According to r2SCAN+D4, Dy2ScAlTeSe5 [Cm] has a shear elastic modulus of 38 GPa and an E-modulus of 96 GPa.
At the r2SCAN level, CrB-type HfAl shows a shear elastic modulus of 82 GPa and an E-modulus of 201 GPa.
According to r2SCAN, Be2 Ni1 O3 [P-4m2] has a shear elastic modulus of 113 GPa and an E-modulus of 289 GPa.
According to r2SCAN+U, Mn2 O3 Sr1 [Cmc21] has a shear elastic modulus of 21 GPa and an E-modulus of 58 GPa.
At the r2SCAN level, Bi1 Sc5 Se4 [Immm] shows a shear elastic modulus of 43 GPa and an E-modulus of 109 GPa.
According to r2SCAN+rVV10, NaSnCl3 (sodium tin trichloride) [R3c] has a shear elastic modulus of 4 GPa and an E-modulus of 11 GPa.
According to r2SCAN, Cl6 H6 O2 Te1 [R-3] has a shear elastic modulus of 5 GPa and an E-modulus of 12 GPa.
As measured, TeO2 (P41212) has a Young's modulus of 45 GPa. As measured, TeO2 (paratellurite, P41212) has a shear modulus of 20.4 GPa (298 K, isotropic average). According to r2SCAN, rutile tellurium dioxide has a shear elastic modulus of 50 GPa and an E-modulus of 135 GPa.
According to LDA, Al1 Nb4 Ti1 [P4/mmm] has a shear elastic modulus of 53 GPa and an E-modulus of 144 GPa.
In the lab, NiF2 (P42/mnm) shows a shear modulus of 45.9 GPa (rutile, 300 K, Hill average from single-crystal elastic constants, ultrasonic pulse). According to r2SCAN+U, rutile nickel difluoride has a shear elastic modulus of 43 GPa and an E-modulus of 117 GPa.
According to r2SCAN+U, Mn3 O4 Zn1 [I-42m] has a shear elastic modulus of 29 GPa and an E-modulus of 80 GPa.
According to r2SCAN, B9 C7 N8 [R3m] has a shear elastic modulus of 90 GPa and an E-modulus of 220 GPa.
At the r2SCAN+rVV10 level, As1 In1 Se2 Ta2 [P-6m2] shows a shear elastic modulus of 30 GPa and an E-modulus of 78 GPa.
According to r2SCAN, C1 In1 Zr2 [R-3m] has a shear elastic modulus of 83 GPa and an E-modulus of 203 GPa.
According to r2SCAN+rVV10, tetradymite-type Sb2Te2Se [R-3m] has a shear elastic modulus of 20 GPa and an E-modulus of 49 GPa.
At the r2SCAN+rVV10 level, Al4 As1 P3 [P63mc] shows a shear elastic modulus of 48 GPa and an E-modulus of 122 GPa.